- HF-exposed β-Si3N4(0001) with 6.0 NH2/nm² and 6.0 NH/nm², after 1.3 HF/nm² had adsorbed, reaction HF(g) → HF(surface, split or whole), 1.50 nm² surface cell: rev-vdW-DF2//r²SCAN+rVV10 (remark: not checked against measurements) integral reaction energy at this coverage, averaged from zero coverage -1.26 eV
- cubic RuSi (space group Pm-3m), vacancy-assisted antimony migration, Si-substitutional, in a pair with V_Si, rich limits at Δμi = 0 or zero vacancy formation energy, whichever is reached first, without other compounds: optB86b-vdW on r²SCAN geometries (remark: the same calculation in r2SCAN missed its lab check; diffusion in real samples may be far faster) Q with thermal equilibrium vacancies (Ru-rich limit) 2.06 eV, Q with thermal equilibrium vacancies (Si-rich limit) 2.66 eV
- amorphous indium gallium zinc oxide with an atomic ratio of In:Ga:Zn = 10:1:1, Ga atom (neighbours O at 1.81, 1.85, 1.86 and 1.87 Å; nearest metal In at 3.11 Å), quenched sample no. 5, free of defects: r²SCAN (remark: not checked against measurements; a learned potential made the glass) Ga 1s BE shift (initial state only) vs. mean Ga BE of the defect-free film 0.05 eV
- hydroxylated monoclinic ZrO2 (-111) with a bridging OH coverage of 4.5 per nm², ordered monolayer of the aminosilane C16H37NSi (O-H* + R-SiMe2(NMe2) → O-SiMe2R* + HNMe2, R = dodecyl), 2.25 × 10¹⁴ molecules/cm², 1 per cell: BEEF-vdW on rev-vdW-DF2 geometries (remark: this kind of calculation missed its lab check; such changes were mostly too negative; includes a rearrangement of the surface) change in work function after coating, taken as the vacuum-level step with band bending neglected 0.16 eV
- Ti-substituted Hf0.5Zr0.5O2 (monoclinic, P21/c) with a Ti cation fraction of 12.5%, polar-phase (001) in-plane lattice, ε∥ = -2%, this phase in its lowest-energy epitaxial orientation, single quasirandom Hf14Zr14Ti4O64 supercell: r²SCAN+rVV10 calculated density 7.846 g/cc, effective frequency of the polar lattice vibrations 354 cm⁻¹
- Hf(NH)I3(a) → HfNI3(a) + H(a) on HfN(100)-Hf/N: harmonic transition-state theory on rev-vdW-DF2 (remark: this method missed its lab check on barriers) decadic logarithm of the forward rate coefficient in s⁻¹ at 200 °C -4.8, decadic logarithm of the forward rate coefficient in s⁻¹ at 300 °C -1.7, decadic logarithm of the forward rate coefficient in s⁻¹ at 400 °C 0.5, lg(k_rev/s⁻¹) at 300 °C, site-normalised, unit coverages 0.7
- second activated complex formed when an aqueous HF2⁻ ion cleaves the molybdenum–oxygen bond of the MoO3 model compound MoO2(OH)-OMoO2OH, 2 further explicit waters, etchant at 1 mol/L, a path on which the metal first binds the new group; at this point: Mo-F forms and H transfer: ωB97M-V/SMD//B3LYP-D4 Wiberg bond index of the Mo–O bond to the leaving group 0.67, charge of the central Mo in Knizia's intrinsic atomic orbital scheme 1.93 e, IAO charge on the leaving O -0.82 e, Wiberg bond index (WBI) for the incipient Mo–F bond 0.12
- tetragonal ordered In0.5Al0.5P (space group P-4m2), tin on the aluminum site: r²SCAN with HSE06 band edges (remark: a further charge may be stable; this method missed its lab check) maximum stable charge state, q_max 1 e, minimum stable charge state 0.00 e
- ordered Hf0.5Zr0.5O2 (space group Pc), yttrium on the zirconium site adjacent to an interstitial hydrogen atom, polar orthorhombic phase, Hf and Zr in alternate (001) planes, charge +1, spin 1/2, about C1 symmetry, nucleus: O with 2 Hf at 2.06 to 2.33 Å, 1 Zr at 2.20 Å and 1 O at 2.34 Å, 2.34 Å from the atom with the most spin: DD-PBE0 on HSE06 geometries (remark: a lower, rearranged state exists) isotropic hyperfine interaction with the oxygen-17 nucleus -40.0 MHz, ¹⁷O anisotropic hfi parameter (A∥ − a)/2 -54.7 MHz, nuclear quadrupole coupling constant of ¹⁷O -5.33 MHz, Voronoi spin population of the atom 0.339 electrons
- amorphous In-Zn mixed oxide with a molar In-to-Zn ratio of 5:1, In atom (bonded to 6 O; to 5 O without the defect; 2.77 Å from the defect) at interstitial H (charge -1; as a hydroxyl; nearest metals Zn at 2.6 Å, In at 2.6 Å, In at 2.7 Å, In at 2.8 Å and In at 2.8 Å): r²SCAN (remark: such values missed their lab check, which had only other elements; a learned potential made the glass; it may ionize in a larger cell; metals trap two of the electrons, and in HSE06 such forms are almost never as stable as charge +1; includes a lasting rearrangement of the glass) QCC C_Q for In-115 207 MHz, electric field gradient asymmetry parameter 0.10
- LaCl3(10-10) surface, reaction La(dmpe)* + 3 Cl* → La vacancy + LaCl3(dmpe)(g) (dmpe = 1,2-bis(dimethylphosphino)ethane) at a top La atom (originally bonded to 8 Cl), 1.96 nm² surface cell: RPBE//r²SCAN+rVV10 (remark: not checked against measurements) energy to desorb the etch product 1.37 eV
- TaN (space group P-62m), Ni migration by the vacancy mechanism, on Ta's site, paired with a vacancy of Ta, rich limits set by the pure elements or spontaneous vacancies, ignoring other compounds: PBEsol on r²SCAN geometries (remark: the same calculation in r2SCAN missed its lab check; may not be converged with the cell's size; diffusion in real samples may be far faster) Q with thermal equilibrium vacancies (Ta-rich limit) 6.34 eV, Q with thermal equilibrium vacancies (N-rich limit) 3.65 eV
- Si(100)-(2×1), with one Cl on each dimer atom, etch step (*Si)2(*SiCl)SiCl + Cl(g) → (*Si)(*SiCl)SiCl2 + *Si• (Cl• breaking the Si-Si back bond; biaxially strained by +2%), 1.23 nm² cell: r²SCAN+rVV10 (remark: this method missed its lab check on barriers; a barrierless path may exist; semilocal DFT tends to lower or remove radicals' barriers; the saddle may be that of another motion) Ea from the adsorbed state 0.03 eV, reverse activation barrier, Ea,rev 1.28 eV
- gas-phase dissociative ionization e⁻ + CrO2Et2 → Cr(O)Et2 + O⁺ + 2 e⁻: B2GP-PLYP-D3(BJ)//ωB97X-D3(BJ) (remark: not checked against measurements; the double hybrid and the other functionals disagree; spin-contaminated) thermodynamic energy threshold E_thr at 0 K 20.26 eV
- amorphous In-Ga-Zn oxide (In:Ga:Zn = 4:1:1), O atom (bonded to 2 In and 1 Ga; 2.93 Å from the defect) at interstitial H (charge +1; as a hydroxyl; nearest metals In at 2.6 Å, In at 2.7 Å, In at 2.7 Å, In at 3.0 Å and In at 3.1 Å): r²SCAN (remark: such values missed their lab check; a learned potential made the glass) ¹⁷O C_Q 5.61 MHz, electric field gradient asymmetry parameter 0.21
- H_i in a-In-Zn-O (In:Zn = 2:1): HSE06 (relaxed in HSE06) + transition-state theory with r²SCAN prefactors (remark: a learned potential made the glass; the activation energy is too high, to judge by measurements) standard deviation over samples of Ea for defect diffusion, charge state +1, T from 100 to 400 °C 0.23 eV
- cubic Sc2O3 (space group Ia-3), interstitial molybdenum atom, μi = μi(pure element) for every species: rev-vdW-DF2 with HSE06 band edges (remark: a lower state may be missing; not checked against measurements) formation energy with the Fermi level at midgap 3.75 eV, q minimizing the formation energy E_f(q) at EF = Eg/2 above the VBM 1 e
- adsorbed CH3OH on Si–Ti-terminated C54-TiSi2(131) (lattice constants ordered a < b < c): detailed balance with unit sticking on rev-vdW-DF2 (remark: this method missed its lab check on binding energies) log10(kd/s⁻¹) for desorption at 200 °C 2.7, log10(kd/s⁻¹) for desorption at 300 °C 5.0, log10(kd/s⁻¹) for desorption at 400 °C 6.5
- baddeleyite-type HfO2, scandium on the hafnium site adjacent to silicon on the hafnium site, lowest-energy structure taken separately for each charge: HSE06 (remark: not checked against measurements) formation energy change ΔE_form at the VBM for defect charge -1 and a -1.5% hydrostatic change in cell volume 15 meV, formation energy change ΔE_form at the VBM for defect charge -1 and a +1.5% hydrostatic change in cell volume -6 meV, strain-induced shift in formation energy under -2% in-plane biaxial strain on (001), q = -1, EF = E_VBM -158 meV, strain-induced shift in formation energy under +2% in-plane biaxial strain on (001), q = -1, EF = E_VBM 2 meV, ΔE^f (q = -1, EF = Ev, σ ∥ [100], ε = -1%) 83 meV, ΔE^f (q = -1, EF = Ev, σ ∥ [100], ε = +1%) -90 meV
- InN (P63mc) with C on 6.25% of the In sites (2.0×10²¹ cm⁻³), periodic array of neutral dopants, at the undoped r2SCAN lattice, site symmetry m, no spin-orbit coupling: r²SCAN (remark: not checked against measurements; the host is distorted throughout the cell) unfolded spectral weight at the Fermi level 58 %, C-projected weight of the band at EF 4.4 %, pre-doping band weight on the replaced atom at EF 2.5 %
- hexagonal SiC (space group P63mc), Fe_Si at the C-core 30° Shockley partial in the basal plane, 4H polytype, Burgers vector 1/3⟨1-100⟩, line along ⟨11-20⟩, glide plane (0001), core structure: glide set, with its core atoms paired along the line, one defect per 12.3 Å of line: HSE06 on r²SCAN geometries (remark: not checked against measurements) ε(-1/-2) − E_VBM in the bulk 2.86 eV
- rhombohedral BaTiO3, interstitial gold atom: HSE06 (remark: a lower state may be missing; spin-orbit coupling matters here, and is left out; less sure for a partly filled d or f shell; the host's gap is unsure; this method missed its lab check) E(3+/+) - E_VBM 2.34 eV, E_CBM - E(3+/+) 1.81 eV
- cubic Mo3Si (space group Pm-3n), Cr3Si structure, sheared on the (011) plane in the [100] direction, all other stresses zero: PBEsol true stress in shear at 1.4% strain 1.63 GPa, true stress in shear at 3.5% strain 4.07 GPa, true stress in shear at 7% strain 8.12 GPa, true stress in shear at 10.5% strain 12.0 GPa, true stress in shear at 14% strain 15.6 GPa, true stress in shear at 17.5% strain 18.6 GPa
- bixbyite In2O3, gallium on the indium site adjacent to hafnium on the indium site, Q = +1 e, one In site with CN = 6, d(In–O) = 2.18 Å, the other with CN = 6, d(In–O) = 2.13–2.23 Å: r²SCAN Bader charge on a single O atom at 3.1 Å from the defect centre -1.29 e, Bader charge on a single O atom at 3.6 Å from the defect centre -1.28 e, O Bader charge (mean of 2 atoms, 3.7 Å from defect centre) -1.30 e, Bader charge on a single In atom at 3.8 Å from the defect centre 1.93 e, O Bader charge (mean of 2 atoms, 3.9 Å from defect centre) -1.31 e, Bader charge on a single In atom at 3.9 Å from the defect centre 1.95 e
- amorphous phase of GeSe2, one CO molecule, transition state with closest guest–host pair O···Se at 2.93 Å, in one cell's bottleneck centred 1.98 Å from the nearest atom of the glass without the guest: r²SCAN+rVV10 (remark: a learned potential made the glass) highest harmonic frequency from the guest-only partial Hessian 2100 cm⁻¹, guest harm. vib. freq. (2nd highest, glass fixed) 220 cm⁻¹, ω_harm of the guest (3rd highest mode, fixed host) 160 cm⁻¹, 4th highest harmonic vibrational wavenumber of the guest in the rigid glass 140 cm⁻¹, 5th highest harmonic vibrational wavenumber of the guest in the rigid glass 120 cm⁻¹
- surface step SiH2Cl2* → SiH2Cl* + Cl* on the Si-terminated (011) facet of MnP-structured RhSi (axis convention b < a < c) at 12.6 Si/nm² precoverage, surface cell area 1.58 nm²: r²SCAN+rVV10//rev-vdW-DF2 (remark: not checked against measurements; the surface itself rearranges; the search may have missed a lower arrangement of the layer) energy of reaction with all species adsorbed separately -0.83 eV
- BAs (F-43m) with Te on 1.56% of the As sites (5.7×10²⁰ cm⁻³), periodic array of neutral dopants, at the undoped r2SCAN lattice, no spin-orbit coupling: TASK on r²SCAN geometries (remark: not checked against measurements) electron–dopant scattering potential (rms matrix element × cell volume) for states 0.66 Å⁻¹ apart and 0.01 eV from the band edge 35 eV Å³
- gas-phase dissociation CoCp(chd) → Co(chd) + Cp, chd: 1,3-cyclohexadiene: PBE0-D3(BJ)//ωB97X-D3(BJ) (remark: not checked against measurements; the double hybrid and the other functionals disagree; a ground state's spin is unsure) bond dissociation energy (BDE) at 0 K 4.00 eV
- amorphous In-Ga-Zn oxide (In:Ga:Zn = 1:1:2), metal atom (of those within 4 Å) whose 1s level changes most at interstitial H (charge +1): LAK ΔSCF on r²SCAN geometries (remark: not checked against measurements; a learned potential made the glass; without the cell's charged background, about 0.2 eV higher per unit of positive charge; some sites include a lasting rearrangement of the glass) average Ga 2p binding energy shift for 11 sites occupied by Ga, with respect to the Ga average in the defect-free film 0.25 eV, lowest shift in Ga 2p core-electron binding energy (ΔCEBE) among 11 gallium sites, measured from the gallium mean in the defect-free film -0.29 eV, Ga 2p core-level binding energy shift relative to the Ga average in the defect-free film (maximum over 11 sites where the atom is Ga) 0.58 eV, average In 3d binding energy shift for 6 sites occupied by In, with respect to the In average in the defect-free film 0.14 eV, lowest shift in In 3d core-electron binding energy (ΔCEBE) among 6 indium sites, measured from the indium mean in the defect-free film -0.29 eV, In 3d core-level binding energy shift relative to the In average in the defect-free film (maximum over 6 sites where the atom is In) 0.43 eV
- bare rutile GeO2(110), ordered monolayer of the carboxylic acid C13H26O2 (R-COOH → RCOO* + H*, R = dodecyl, H* on a surface anion): BEEF-vdW on rev-vdW-DF2 geometries (remark: this kind of calculation missed its lab check; sensitive to the slab's thickness; at one density or more, protons moved, so the layer isn't quite the equation's product) packing density with the lowest energy per molecule among 2.8, 3.74 and 4.2 3.74 molecules/nm²
- w-AlN, silicon on the aluminum site adjacent to an aluminum monovacancy, charge -1, spin 1/2, about C1 symmetry, nucleus: N with 4 Al at 1.88 to 1.90 Å, 2.9 Å from the atom with the most spin: HSE06 ¹⁴N principal hyperfine coupling constant (smallest in magnitude) 2.11 MHz, intermediate-magnitude principal value of the ¹⁴N hyperfine tensor 2.12 MHz, largest-magnitude principal component of the nitrogen-14 hyperfine interaction 7.72 MHz, core-polarization contribution to the ¹⁴N isotropic hyperfine coupling constant -1.67 MHz
- monoclinic InGaZnO4 (space group P2/m), lithium on the zinc site adjacent to tin on the indium site, ordered-cation cell, In site, coordination number 6 (O), d_avg = 2.19 Å, M = 2 μB (q = +2), M = 1 μB (q = +1): DD-r²SCAN + one-dimensional multiphonon theory with HSE06 coupling (remark: the pair isn't bound at some charges; from an extrapolated curve; such values missed their lab check badly, and real capture can be far faster) hole capture cross section by direct multiphonon emission at 300 K for the defect in charge state +1 7.1e-19 cm²